Calculated properties

With r2SCAN meta-GGA, we obtain for CrO2(OH) (space group P1) a ΔHf of -1.6 eV atom⁻¹. With r2SCAN meta-GGA, we obtain for ZrTaN3 (space group R3c) a ΔHf of -1.5 eV atom⁻¹. Calculations on Ta2Os3Ir3 (space group P63/mmc) with r2SCAN meta-GGA yield a ΔHf of -0.4 eV atom⁻¹. Calculations on Li4HgP2 (space group R-3m) with r2SCAN meta-GGA yield a ΔHf of -0.6 eV atom⁻¹. With DFT (PBE), we obtain for K2CaTe2 (space group Ibam) a ΔHf of -1.2 eV atom⁻¹. With r2SCAN meta-GGA, we obtain for TcO(SO4)·H2O (space group C2/m) a ΔHf of -1.3 eV atom⁻¹. Calculations on Heusler Ni2NbGa (space group Fm-3m) with DFT (PBE) yield a ΔHf of -0.3 eV atom⁻¹. Calculations on SrBe4O5 (space group C2/c) with r2SCANh yield a ΔHf of -3.0 eV atom⁻¹. With r2SCANh, we obtain for Si3P2S6 (space group I-43m) a ΔHf of -0.6 eV atom⁻¹. Calculations on chalcopyrite ZnSnP2 (space group I-42d) with DFT (PBE) yield a ΔHf of -0.2 eV atom⁻¹. When ZnSnP2 (I-42d) is measured, the formation enthalpy is -86.6 kJ/mol. Calculations on AgAlTe2 (space group P41212) with r2SCAN+rVV10 yield a ΔHf of -0.3 eV atom⁻¹. With r2SCAN meta-GGA, we obtain for CsTcH8 (space group Cc) a ΔHf of -0.1 eV atom⁻¹. Calculations on AgBiSBr2 (space group Cmcm) with r2SCAN+rVV10 yield a ΔHf of -0.6 eV atom⁻¹. Calculations on Na2LiVO4 (space group Pc) with DFT (PBE) yield a ΔHf of -2.2 eV atom⁻¹. Calculations on AcFe5As3 (space group P21/m) with r2SCAN meta-GGA yield a ΔHf of -0.3 eV atom⁻¹. With r2SCAN+U, we obtain for MnOF2 (space group P4/mbm) a ΔHf of -2.0 eV atom⁻¹. Calculations on Ruddlesden-Popper K3Mn2F7 with r2SCAN meta-GGA yield a ΔHf of -3.0 eV atom⁻¹. Calculations on LiAs4O6Cl (space group R-3m) with r2SCAN+rVV10 yield a ΔHf of -1.2 eV atom⁻¹. With r2SCAN+rVV10, we obtain for Na3VO4 (space group R3m) a ΔHf of -2.3 eV atom⁻¹. Experimentally, Na3VO4 (phase not stated) has a formation enthalpy of -1757.9 kJ/mol, or -2.2774 eV/atom (298 K). Calculations on K2Ag4S3 (space group P-42m) with DFT (PBE) yield a ΔHf of -0.4 eV atom⁻¹. With r2SCAN+rVV10, we obtain for alpha-gallia (space group R-3c) a ΔHf of -2.1 eV atom⁻¹. In experiments on Ga2O3 (C2/m), the formation enthalpy is -1100 kJ/mol, or -2.2 eV/atom (298 K). Calculations on potassium monoxide (space group Fd-3m) with HSE06 hybrid DFT yield a ΔHf of -0.9 eV atom⁻¹. In the lab, K2O (crIII) shows a formation enthalpy of -361.7 kJ/mol, or -1.2496 eV/atom (298.15 K). Calculations on KCu4AsSe (space group R3m) with DFT-LDA yield a ΔHf of -0.2 eV atom⁻¹. With r2SCAN meta-GGA, we obtain for AuCrTe4 (space group P2/m) a ΔHf of -0.3 eV atom⁻¹.